Simulation summary

| Formula | Case | Method | Remark | Result |
|---|---|---|---|---|
| surface reaction SiHN(C(CH3)(NCH(CH3)2))(CH(CH3)2)(ads) → iPr-amd(ads) + SiH(ads) on NiSi2(111) with Si termination | iPr-amd: N,N'-diisopropylacetamidinate | r2SCAN+rVV10//rev-vdW-DF2 | the same calculation in rev-vdW-DF2 missed its lab check; the saddle has no imaginary mode on a rigid slab; the saddle is mainly another motion than the bond's breaking | transition-state energy relative to the adsorbed reactant 0.85 eV |
| clean Y2O3(111) surface of the bixbyite phase | ligand transfer O* + SOCl2 → O-SOCl* + Cl*, which hands Cl to a top Y atom (originally bonded to 5 O), surface unit cell of 1.94 nm² | rev-vdW-DF2//r2SCAN+rVV10 | not checked against measurements; a lower path may exist | energy barrier from the adsorbed state 0.53 eV; saddle-point energy relative to the separated reactants -0.62 eV; E_a,rev 0.93 eV |
| amorphous SiCN:H with a hydrogen content of 21 at.% (simulation cell Si46N32C26H28) | reaction Si-N + HF → Si-F + H-N of one molecule with one Si-N bond, at one 1.81 Å bond picked for a low transition state, with the attacked Si bonded to 2 N and 2 C, and the leaving N to 3 Si at angles of 95° and 130° to the bond, in the product | r2SCAN+rVV10 | the glass is a bond-switching model | leaving-group distance d(Si–N_lg) at the attacked Si 2.75 Å; interatomic distance from the attacked Si center to the F of the reacting molecule 1.63 Å; F(molecule)–H(transferred) distance 1.76 Å; leaving N–transferred H separation 1.01 Å |
| nickelphosphide (trinickel phosphide) | - | rev-vdW-DF2 | not checked against measurements | ΔG_f(200 °C) in the harmonic approximation, relative to solid Ni and black P -0.445 eV/atom; ΔG_f(300 °C) in the harmonic approximation, relative to solid Ni and black P -0.446 eV/atom; ΔG_f(400 °C) in the harmonic approximation, relative to solid Ni and black P -0.447 eV/atom |
| amorphous In-Zn-O with In:Zn = 5:1 | O atom (of a hydroxyl; neighbours In at 2.14 Å (which has 5 O), In at 2.22 Å (6 O), In at 2.33 Å (5 O); H at 1.001 Å; 1.0 Å from the defect) at interstitial H (charge +1; as a hydroxyl; nearest metals In at 2.5 Å, In at 2.6 Å, In at 2.7 Å, In at 2.9 Å and In at 3.0 Å) | LAK on r2SCAN geometries | such values missed their lab check; a learned potential made the glass | ¹⁷O quadrupolar coupling constant C_Q -4.59 MHz; electric-field-gradient (EFG) asymmetry η 0.60 |
| a-SiO2 (4.1 OH/nm²) | tetrakis(dimethylamido)hafnium adsorbed on a full inhibitor layer of bis(dimethylamino)dimethylsilane (bound by SiMe2(NMe2)2 + H* → SiC4H12N* + C2H7N; 2.1 per nm²), 1.45 nm² supercell, gas pressure 10 Pa | transition-state theory on r2SCAN+rVV10 | not checked against measurements; one patch of a glass that a learned potential made; the slab has a lower form; with estimated vibrations | log10 of the equilibrium fractional coverage by the intact molecule at 250 °C, ignoring reactions -9.1 |
| Mo(C2H5)F3* → Mo(C2H5)F2* + F* on Mo(110) | - | optB88-vdW//rev-vdW-DF2 | the same calculation in rev-vdW-DF2 missed its lab check; the saddle has no imaginary mode on a rigid slab | transition-state energy relative to the adsorbed reactant 0.44 eV |
| the reaction Me-amd* + NH3* → HMe-amd* + NH2* on Ru(10-15) | HMe-amd: N,N'-dimethylacetamidine, Me-amd: N,N'-dimethylacetamidinate | harmonic transition-state theory on optB88-vdW//rev-vdW-DF2 | the same calculation in rev-vdW-DF2 missed its lab check on barriers | base-10 logarithm of the per-site forward rate constant in s⁻¹ at 200 °C and unit coverages 3.5; base-10 logarithm of the per-site forward rate constant in s⁻¹ at 300 °C and unit coverages 4.9; base-10 logarithm of the per-site forward rate constant in s⁻¹ at 400 °C and unit coverages 5.8; log10 of the reverse reaction rate per site in s⁻¹ at unit coverages and 300 °C 6.2 |